DFT results

vacancy-compensated Ho-doped Hf₀.₅Zr₀.₅O₂ in the antipolar Pbca structure, 18.8% Ho on cation sites, 4.69% V_O on O sites, stress-free, Hf₁₃Zr₁₃Ho₆O₆₁ SQS supercell, one configuration by HSE06 on r2SCAN+rVV10 geometries (remark: not checked against measurements; the polar phase is strongly distorted; a more distorted form of the stress-free polar phase is lower; the antipolar phase is strongly distorted; a more distorted form of the stress-free antipolar phase is lower; 4f levels left out) => highest filled level relative to the polar Pca21 phase's (aligned at the anions) 0.10 eV, lowest empty level relative to the polar Pca21 phase's (aligned at the anions) 0.17 eV
tetragonal polymorph of ZrO₂ (P42/nmc) with 9.38% of its cation sites taken by La and 9.38% by V, stress-free, Zr₂₆La₃V₃O₆₄ SQS supercell, one configuration by HSE06 on r2SCAN+rVV10 geometries (remark: not checked against measurements; the polar phase is strongly distorted; the tetragonal cell is distorted, and is tetragonal only on average) => highest filled level relative to the polar Pca21 phase's (aligned at the anions) 0.03 eV, lowest empty level relative to the polar Pca21 phase's (aligned at the anions) 0.23 eV